{"compound": "(101)-oriented α-cristobalite SiO2 with 4.9 × 10¹⁴ surface Si-CH3 groups/cm²", "system": "O atom (bonded to C and Si of the surface) of reacted atomic O (turned into CH3O (with CH3 from the slab, on Si)), coverage 0.61 per nm²", "method": "r2SCAN ΔSCF on r2SCAN+rVV10 geometries", "remark": "its lab check passed, but had no case like this; other products may be lower", "core-level O 1s binding energy (from the vacuum level of the adsorbate-free surface, calibrated to one measured line) [eV]": 537.30, "core-level O 1s binding-energy shift (relative to the substrate's own line) [eV]": 0.47, "initial-state part of the O 1s shift (relative to the substrate's own line) [eV]": 0.25, "final-state (screening) part of the O 1s shift (relative to the substrate's own line) [eV]": 0.22}
{"compound": "dissociation of adsorbed Si2H6 into adsorbed SiH3SiH2 and H on O-covered, Si-terminated tetragonal MoSi2(112) (12.1 O nm⁻²)", "system": "1.24 nm² cell", "method": "optB88-vdW//rev-vdW-DF2", "remark": "the same calculation in rev-vdW-DF2 missed its lab check on clean surfaces' barriers; the layer has a lower arrangement that the search missed; the surface itself rearranges; may include a further rebuilding of the surface", "energy of the transition state relative to the gas-phase reactant [eV]": 0.52}
{"compound": "tantalum metal", "space_group": "Im-3m", "system": "freestanding 2.34-nm-thick (110)-oriented thin film, 10 atomic layers, 300 K, current along [001]", "method": "RPBE on rescaled r2SCAN geometries", "remark": "not checked against measurements", "ballistic conductance per width [G₀/nm]": 49.5, "ballistic conductance per cross-sectional area [×10¹⁵ S/m²]": 1.62, "ratio to the bulk's ballistic conductance per area": 0.932, "ratio to the bulk's conductivity (at the same constant relaxation time)": 0.839}
{"compound": "gas-phase reaction Al(N(CH3)2)2Cl → AlH(N(CH3)2)Cl + CH3NCH2", "method": "rev-vdW-DF2//PBE0-D3(BJ)", "remark": "the same calculation in ωB97M-V missed its lab check on main-group barriers", "activation enthalpy at 298 K (one step) [kJ/mol]": 154.2}
{"compound": "bare (111)-oriented copper surface", "system": "ordered monolayer of the alkyne C14H26 (R-C≡CH → RCC* + ½ H2, R = dodecyl), 5.21 molecules per nm², 2 per cell", "method": "rev-vdW-DF2", "remark": "this kind of calculation missed its lab check; such tilts were far too large", "mean tilt of the tails from the surface normal [degrees]": 30}
{"compound": "Ru(0001) with an adatom", "system": "reaction RuCl2(CO)3* → RuCl2(CO)3(g) at the added Ru atom (originally bonded to 3 Ru), 1.57 nm² cell", "method": "r2SCAN+rVV10", "remark": "not checked against measurements; a ligand lies nearer to the terrace than to the adatom; a state may be metastable; its electronic state is in doubt", "desorption energy of the etch product [eV]": 4.85}
{"compound": "gas-phase reaction NiI2 + NH3 → NiI(NH2) + HI", "method": "CCSD(T)//PBE0-D3(BJ)", "remark": "not checked against measurements; the program warned about an electronic state", "reaction enthalpy at 298 K [kJ/mol]": 82.7}
{"compound": "gas-phase reaction InCl3(AsH3) → InCl3 + AsH3", "method": "PBE0-D3(BJ)", "remark": "this method missed its lab check", "bond dissociation enthalpy at 298 K [kJ/mol]": 58.6, "reaction entropy at 298 K and 1 bar [J/(mol K)]": 131}
{"compound": "restructured amorphous Si3N4 surface bearing NH2 and NH following uptake of 0.9 HF per nm²", "system": "reaction HF(g) → HF(surface, split or whole), 1.16 nm² cell", "method": "r2SCAN+rVV10", "remark": "not checked against measurements; a rebuilt layer, which a real surface needn't reach; its edge-sharing tetrahedra may be unusually reactive; one patch of a glass that a learned potential made", "mean reaction energy (from zero up to this coverage) [eV]": -2.90}
{"compound": "NiP2Ta", "space_group": "Pnma", "system": "r2SCAN structure, axes b < a < c", "method": "PBEsol + Boltzmann transport with a constant mean free path", "remark": "not checked against measurements", "transverse orbital magnetoresistance Δρ/ρ (averaged over three axes, with field times mean free path at 100 T nm) [%]": 1.8, "transverse orbital magnetoresistance Δρ/ρ (averaged over three axes, with field times mean free path at 1000 T nm) [%]": 53, "longitudinal orbital magnetoresistance Δρ/ρ (averaged over three axes, with field times mean free path at 100 T nm) [%]": 0.94, "longitudinal orbital magnetoresistance Δρ/ρ (averaged over three axes, with field times mean free path at 1000 T nm) [%]": 25}
{"compound": "indium zinc oxide (amorphous, 5 In per 1 Zn)", "system": "In atom (neighbours O at 2.01, 2.07 and 2.17 Å; nearest metal Zn at 3.36 Å; 1.79 Å from the defect) with the most spin in its sphere at an O vacancy (charge +1; the missing O was bonded to 3 In; nearest metals In at 1.8 Å, In at 2.0 Å, In at 2.2 Å, In at 3.6 Å and In at 3.6 Å)", "method": "HSE06 on r2SCAN geometries", "remark": "a learned potential made the glass; this form is never the stable one in HSE06", "net s spin on the atom (in its PAW sphere) [electrons]": 0.099, "net p spin on the atom (in its PAW sphere) [electrons]": 0.083, "net d spin on the atom (in its PAW sphere) [electrons]": 0.005}
{"compound": "aqueous-phase reaction in which HO2⁻ oxidizes the Ge-Ge bond of the germanium model cluster Ge(OH)3-GeH3", "system": "3 further explicit waters, etchant at 1 mol/L, multistep oxidation", "method": "ωB97M-V/SMD//B3LYP-D4", "remark": "this method missed its lab check", "electronic energy of the reactant complex relative to the separated reactants [kJ/mol]": -60.3, "electronic energy of the first transition state relative to the separated reactants (Ge-O forms) [kJ/mol]": -46.6, "electronic energy of the intermediate relative to the separated reactants (adduct) [kJ/mol]": -67.1, "electronic energy of the product complex relative to the separated reactants [kJ/mol]": -437.3}